Calculated properties

| Formula | Space group | System | Method | Result |
|---|---|---|---|---|
| half-Heusler LaPdBi | - | H interstitial | DD-RSH-CAM | transition level above valence band (0/-1) 0.00 eV; transition level below conduction band (0/-1) 0.26 eV |
| LiNb3O8 (lithium triniobate) | Cmcm, No. 63 | antisite Nb on the Li sublattice | HSE06 | transition level above valence band (+3/+2) 3.10 eV; transition level below conduction band (+3/+2) 1.05 eV |
| K2Zn(H2P2O7)2·2H2O | P-1, No. 2 | H vacancy, site 2i at 0.45 0.23 0.43 | r2SCAN with HSE06 band edges | transition level above valence band (+1/0) 1.11 eV; transition level below conduction band (+1/0) 6.03 eV; transition level above valence band (0/-1) 1.88 eV; transition level below conduction band (0/-1) 5.26 eV |
| Al17O21N3 | P1, No. 1 | Fe-on-Al substitution, site 1a at 0.0 1.0 0.51 | r2SCAN with HSE06 band edges | transition level above valence band (+1/0) 0.60 eV; transition level below conduction band (-1/-2) 0.27 eV |